Simulation summary

a Si dangling bond (backed by two Si and one Ge) near the interface of nitrided SiO2 on Si0.75Ge0.25(110) strained to Si, 0.6 Å into the Si0.75Ge0.25 from interface 1, total charge 0, reaction: Si• + H2 → Si-H + H by HISS (remark: one path at one site in one model; the released atom ends up bonded, not free; an end point may not be fully relaxed; the path dips below its end; the same calculation in HSE06 missed its lab check) → final-state energy relative to the isolated neutral dangling bond and gas-phase H2 0.64 eV
rutile TiO2 with 2 Al for Ti and 1 O vacancy in 8 formula units, lowest arrangement found, (101) film at +1% biaxial strain, space group P1, the ideal rutile cell's axes, single domain at 0 K and fixed strain by PBEsol (remark: the same calculation in r2SCAN+rVV10 missed its lab check; undoped rutile TiO2 comes out much too soft) → out-of-plane εr between E = −1 and +1 MV/cm 68.1, change in out-of-plane polarization from 0 to 1 MV/cm, for the stiffer sign of the field 5.73 μC/cm2, volumetric energy storage density (ESD) at 1 MV/cm across the film thickness in the stiffer bias polarity 2.80 J/cm³
zincite (ZnO), Cr_i center, most stable configuration on the diffusion path by HSE06 (remark: not checked against measurements) → charge-state +3 relaxation volume, Fermi level pinned to the valence band edge 17.1 Å^3, relaxation volume of the defect with charge +3, electron chemical potential at the CBM 24.9 Å^3
In-Ga-Zn oxide (amorphous, 1:1:2 metal atomic ratio), O atom (bonded to 1 Ga and 3 Zn at 1.84 to 2.07 Å), defect-free, melt-quenched sample 3 by r2SCAN with semicore states (remark: such values missed their lab check; a learned potential made the glass; the sign means little, as η is near 1) → ¹⁷O C_Q 1.89 MHz
reaction Si(CH3)(N(C(CH3)(NCH(CH3)2))(CH(CH3)2))* → iPr-amd* + SiCH3* on Co(0001), iPr-amd: N,N'-diisopropylacetamidinate by harmonic transition-state theory on RPBE//rev-vdW-DF2 → decadic logarithm of the forward rate coefficient in s⁻¹ at 200 °C 8.1, decadic logarithm of the forward rate coefficient in s⁻¹ at 300 °C 8.9, decadic logarithm of the forward rate coefficient in s⁻¹ at 400 °C 9.4, lg(k_rev/s⁻¹) at 300 °C, site-normalised, unit coverages 5.4
amorphous indium-zinc oxide (1:3 In:Zn), O atom (bonded to 2 In and 2 Zn; 3.68 Å from the defect) at an O vacancy holding one H (charge -1; as H on metal; the missing O was bonded to 1 In and 3 Zn; nearest metals Zn at 1.5 Å, Zn at 2.0 Å, Zn at 2.1 Å, In at 2.1 Å and In at 3.5 Å) by LAK on r2SCAN geometries (remark: such values missed their lab check; a learned potential made the glass; it may ionize in a larger cell; metals trap two of the electrons, and in HSE06 such forms are almost never as stable as charge +1; the sign means little, as η is near 1) → ¹⁷O C_Q -1.82 MHz
the reaction SiHCl2* → SiCl2* + H* on Ni/Si-terminated NiSi(111) by harmonic transition-state theory on RPBE//rev-vdW-DF2 → decadic logarithm of the forward rate coefficient in s⁻¹ at 200 °C 8.3, decadic logarithm of the forward rate coefficient in s⁻¹ at 300 °C 9.0, decadic logarithm of the forward rate coefficient in s⁻¹ at 400 °C 9.6, lg(k_rev/s⁻¹) at 300 °C, site-normalised, unit coverages 4.6
cubic Y2O3 in Ia-3, no. 206, V_O center, ground-state structure at each charge state q by HSE06 (remark: not checked against measurements) → hydrostatic strain-induced shift in formation energy for charge state q = +2 at ΔV/V = -1.5%, with EF at the valence band maximum 42 meV, hydrostatic strain-induced shift in formation energy for charge state q = +2 at ΔV/V = +1.5%, with EF at the valence band maximum -51 meV, change in defect formation energy at -2% biaxial strain in the (001) plane, most favorable orientation, charge state +2, Fermi level at the VBM 79 meV, change in defect formation energy at +2% biaxial strain in the (001) plane, most favorable orientation, charge state +2, Fermi level at the VBM 0 meV, formation energy at -1% strain under [110] uniaxial stress relative to the unstrained crystal, charge state +2, energetically most favourable orientation, Fermi level at the valence band maximum -6 meV, formation energy at +1% strain under [110] uniaxial stress relative to the unstrained crystal, charge state +2, energetically most favourable orientation, Fermi level at the valence band maximum -23 meV